Calculated properties

When the band of the C-O stretch of CO bonded to Ru (the lower in wavenumber of 2 such; one mode per cell) at the reacting site after the step O-Ru(C5H5)(CO)2* + H2O → O-Ru(OH)(CO)2* + CpH (earlier: RuCpEt(CO)2 binds at O-H and loses Et as C2H6) on low-cristobalite SiO$_2$(101) (single-silanol coverage: 4.9 nm⁻²) (cell covering 1.6 square nanometres) is calculated with r²SCAN+rVV10 (remark: such values missed their lab check in r2SCAN+rVV10; the product may have lower forms), the harmonic wavenumber is 2070 cm-1 and the harmonic wavenumber with D in place of H is 2070 cm-1.
We ran DFT-PBEsol on the band of the La-F stretch of F bonded to three La (mixed with the symmetric La-F stretch of F bonded to two La; antisymmetric La-F stretch of F bonded to three La; one mode per cell) on fluorinated hexagonal La2O3(0001), with 15.0 F per nm² (cell covering 1.2 square nanometres) (remark: such values missed their lab check in r2SCAN+rVV10; one of several forms of this termination; less sure, as it couples to atoms that were held) and found that its harmonic wavenumber is 354 cm-1.
When the band of the in-plane vibration of H bonded to three Ru (mixed with the up-and-down vibration of H bonded to three Ru; the higher in wavenumber of 2 such; one mode per cell) at the reacting site after the step BH3 → BH2* + H* on pristine Ru(0001) slab (cell covering 1.0 square nanometres) is calculated with DFT-PBEsol (remark: such values missed their lab check in r2SCAN+rVV10; the product may have lower forms), the harmonic wavenumber is 796 cm-1.
We ran r²SCAN+rVV10 on the band of the torsion of OH bonded to Ga (one mode per cell) at the reacting site before the step O-H* + WF6 → O-WF5* + HF on OH-terminated amorphous InGaZnO$_4$ (6.9 OH nm⁻²) (cell covering 1.2 square nanometres) (remark: such values missed their lab check in r2SCAN+rVV10; one small patch, and a learned potential made the glass) and found that its harmonic wavenumber is 522 cm-1 and its harmonic wavenumber with D in place of H is 381 cm-1.